{"formula": "Ru (0001), bare", "case": "reaction Cu(dmap)2 → Cu(dmap)* + dmap* (Cu(dmap)2 = bis(1-dimethylamino-2-propoxo)copper), 1.57 nm² supercell", "xc": "r²SCAN+rVV10", "remark": "this method missed its lab check on barriers; a higher saddle may lie on the way", "TS energy relative to separated reactants [eV]": -3.28}
{"formula": "bare W(110)", "case": "reaction Hf(NMe2)4 → C8H23HfN4* + H* (by C-H scission; Hf(NMe2)4 = tetrakis(dimethylamido)hafnium) at a full inhibitor layer of tris(dimethylamino)(methyl)silane (bound by SiMe(NMe2)3 → SiC5H15N2* + C2H6N*; 1.3 per nm²), 1.48 nm² cell", "xc": "rev-vdW-DF2//r²SCAN+rVV10", "remark": "not checked against measurements; an unconfirmed saddle; the inhibitors move aside, over an unknown barrier", "TS energy relative to separated reactants [eV]": 1.07, "reaction barrier from the adsorbed state [eV]": 1.86, "ΔETS, inhibited minus uninhibited surface, each at its best site [eV]": 4.11}
{"formula": "bare Cu(110)", "case": "reaction MoO2Cl2 → MoO2Cl* + Cl* at a full inhibitor layer of aniline (bound by aniline → C6H6N* + ½ H2; 3.7 per nm²), 1.08 nm² cell", "xc": "r²SCAN+rVV10", "remark": "not checked against measurements; an inhibitor lifts off the surface, over an unknown barrier; includes a rearrangement of the surface; the inhibitors move aside, over an unknown barrier; the top may be a constrained point on the way into the layer", "TS energy relative to separated reactants [eV]": 0.46}
{"formula": "amorphous HfO2 with 6.7 OH per nm²", "case": "reaction Hf(NMe2)4 → HfC8H24N4(H)* (in which the surface's O-H bond parts, with what it took from the surface in brackets; Hf(NMe2)4 = tetrakis(dimethylamido)hafnium) at a full inhibitor layer of isopropanol (bound by iPrOH + OH* → C3H7O* + H2O; 5.0 per nm²), 1.19 nm² cell", "xc": "ωB97M-V//r²SCAN+rVV10", "remark": "not checked against measurements; one patch of a glass that a learned potential made", "TS energy relative to separated reactants [eV]": 1.22, "reaction barrier from the adsorbed state [eV]": 2.08}
{"formula": "amorphous SiO2 with 4.1 OH per nm²", "case": "reaction O-H* + RuO4 → O-RuO3(OH)* at a full inhibitor layer of (dimethylamino)dimethyl(octyl)silane (bound by SiMe2(nOct)(NMe2) + H* → SiC10H23* + C2H7N; 2.8 per nm²), 1.45 nm² cell", "xc": "HSE06-D3(BJ)//r²SCAN+rVV10", "remark": "not checked against measurements; an unconfirmed saddle; one patch of a glass that a learned potential made; the slab has a lower form", "TS energy relative to separated reactants [eV]": 1.52, "reaction barrier from the adsorbed state [eV]": 2.15, "ΔETS, inhibited minus uninhibited surface, each at its best site [eV]": 0.72}
{"formula": "Mo(110), with half a layer of O in threefold hollows (2×1)", "case": "reaction [C6H5N]H* + Ru(EtCp)2 → [C6H5N]Ru(EtCp)* + EtCpH (Ru(EtCp)2 = bis(ethylcyclopentadienyl)ruthenium) at a full inhibitor layer of aniline (bound by aniline → C6H6N* + ½ H2; 3.9 per nm²), 1.82 nm² cell", "xc": "optB88-vdW//r²SCAN+rVV10", "remark": "not checked against measurements; from a constrained structure, not a true saddle", "TS energy relative to separated reactants [eV]": 4.98, "reaction barrier from the adsorbed state [eV]": 5.84}
{"formula": "(0001)-oriented wurtzite ZnO with a hydroxyl-terminated surface carrying 5.6 bridged OH groups/nm²", "case": "reaction Ru(tmm)(CO)3 → RuC7H6O3* (in which the surface's O-H bond parts; Ru(tmm)(CO)3 = tricarbonyl(trimethylenemethane)ruthenium) at a full inhibitor layer of (dimethylamino)trimethylsilane (bound by SiMe3(NMe2) + H* → SiC3H9* + C2H7N; 2.8 per nm²), 1.44 nm² supercell", "xc": "rev-vdW-DF2//r²SCAN+rVV10", "remark": "not checked against measurements; the polar slab has an unscreened field", "TS energy relative to separated reactants [eV]": 1.61, "reaction barrier from the adsorbed state [eV]": 1.94, "ΔEr for forming the adsorbed products from the non-interacting reactants [eV]": 1.28}
{"formula": "β-Si3N4(0001) with 6.0 OH and 6.0 NH per nm², carrying the product of O-H* + Mo(NtBu)2(NMe2)2 → O-Mo(NtBu)2(NMe2)* + HNMe2", "case": "reaction Mo(NtBu)2(NMe2)* + H2 → MoH(NtBu)2* + HNMe2, 1.50 nm² supercell", "xc": "r²SCAN+rVV10", "remark": "not checked against measurements; the precursor's own reaction is doubtful; the reference surface relaxed to a lower form; the slab has a lower form", "TS energy relative to separated reactants [eV]": 1.35, "ΔEr for forming the adsorbed products from the non-interacting reactants [eV]": -0.13, "ΔE, separated reactants → separated products [eV]": 0.92, "product desorption energy [eV]": 1.06}
{"formula": "bare (010) surface plane of NiSi (Pnma indexing, shortest cell edge along b)", "case": "reaction [C4H9S]* + MoCl5 → Cl* + [C4H9S]MoCl4 at a full inhibitor layer of butanethiol (bound by BuSH → C4H9S* + H*; 4.4 per nm²), 1.13 nm² supercell", "xc": "r²SCAN+rVV10", "remark": "not checked against measurements; from a constrained structure, not a true saddle; the products lie above the transition state; the slab has a lower form", "TS energy relative to separated reactants [eV]": -0.34}
{"formula": "disordered RuO2 layer on Ru(0001), with 3.8 OH per nm² (a model of ruthenium's native oxide)", "case": "reaction [C4H9S]* + Hf(NMe2)4 → NMe2* + [C4H9S]Hf(NMe2)3 (Hf(NMe2)4 = tetrakis(dimethylamido)hafnium) at a full inhibitor layer of butanethiol (bound by BuSH + OH* → C4H9S* + H2O; 3.8 per nm²), 1.57 nm² cell", "xc": "optB88-vdW//r²SCAN+rVV10", "remark": "not checked against measurements; from a constrained structure, not a true saddle; its electronic state is in doubt; one patch of a glass that a learned potential made", "TS energy relative to separated reactants [eV]": 0.36, "reaction barrier from the adsorbed state [eV]": 1.51}
{"formula": "Si(100)-2×1 fully covered by H–Si–Si–OH dimers with the same orientation along the row", "case": "reaction O-[C3H9Si]* + HfCl4 → O-HfCl3* + [C3H9Si]Cl at a full inhibitor layer of (dimethylamino)trimethylsilane (bound by SiMe3(NMe2) + H* → SiC3H9* + C2H7N; 3.4 per nm²), less one molecule per cell,, 1.18 nm² supercell", "xc": "HSE06-D3(BJ)//r²SCAN+rVV10", "remark": "not checked against measurements", "TS energy relative to separated reactants [eV]": 1.04, "reaction barrier from the adsorbed state [eV]": 2.18, "ΔEr for forming the adsorbed products from the non-interacting reactants [eV]": -1.05, "ΔE, separated reactants → separated products [eV]": -0.63}
{"formula": "clean (100) surface of TiN", "case": "reaction NiCp2 → Ni(C5H5)* + C5H5* (NiCp2 = bis(cyclopentadienyl)nickel) at a full inhibitor layer of aniline (bound by aniline → C6H6N* + ½ H2; 4.5 per nm²), 1.78 nm² supercell", "xc": "optB88-vdW//r²SCAN+rVV10", "remark": "not checked against measurements; from a constrained structure, not a true saddle", "TS energy relative to separated reactants [eV]": 7.23, "ΔETS, inhibited minus uninhibited surface, each at its best site [eV]": 8.95}
{"formula": "Si0.5Ge0.5(100) whose mixed Si-Ge dimers bear OH on Si and H on Ge, on alternating sides of the row", "case": "reaction MoO2Cl2 → MoOCl2(H)* + O* (in which the surface's Si-Ge bond parts, with what it took from the surface in brackets) at a full inhibitor layer of (dimethylamino)trimethylsilane (bound by SiMe3(NMe2) + H* → SiC3H9* + C2H7N; 3.3 per nm²), less one molecule per cell,, 1.22 nm² supercell", "xc": "optB88-vdW//r²SCAN+rVV10", "remark": "not checked against measurements; a structure isn't fully relaxed; from a constrained structure, not a true saddle; one random arrangement of the alloy", "TS energy relative to separated reactants [eV]": 0.41, "reaction barrier from the adsorbed state [eV]": 1.29, "ΔETS, inhibited minus uninhibited surface, each at its best site [eV]": 0.52}
{"formula": "Ir (111), bare", "case": "reaction MoCl5 → MoCl4* + Cl* at a full inhibitor layer of aniline (bound by aniline → aniline*; 1.3 per nm²), less one molecule per cell,, 1.59 nm² supercell", "xc": "optB88-vdW//r²SCAN+rVV10", "remark": "not checked against measurements", "TS energy relative to separated reactants [eV]": -3.28, "reaction barrier from the adsorbed state [eV]": 0.33, "ΔETS, inhibited minus uninhibited surface, each at its best site [eV]": -0.10, "ΔEr for forming the adsorbed products from the non-interacting reactants [eV]": -3.63}
{"formula": "bare NiAl(110)", "case": "reaction MoO2Cl2 → MoO2Cl2* (between the inhibitors) at a full inhibitor layer of butanethiol (bound by BuSH → C4H9S* + ½ H2; 6.5 per nm²), less one molecule per cell,, 0.92 nm² cell", "xc": "optB88-vdW//r²SCAN+rVV10", "remark": "not checked against measurements; the reference layer relaxed to a lower form; the top may be a constrained point on the way into the layer", "TS energy relative to separated reactants [eV]": -0.13}
{"formula": "hydroxylated m-ZrO2(-111) slab carrying 4.5 bridging OH per nm²", "case": "reaction [C4H10O3P]H* + Hf(NMe2)4 → [C4H10O3P]Hf(NMe2)3* + HNMe2 (Hf(NMe2)4 = tetrakis(dimethylamido)hafnium) at a full inhibitor layer of butylphosphonic acid (bound by BuPO3H2 + OH* → PC4H10O3* + H2O; 4.5 per nm²), less one molecule per cell,, 1.33 nm² supercell", "xc": "ωB97M-V//r²SCAN+rVV10", "remark": "not checked against measurements; the reference layer relaxed to a lower form; the top may be a constrained point on the way into the layer", "TS energy relative to separated reactants [eV]": -0.78, "reaction barrier from the adsorbed state [eV]": 0.13}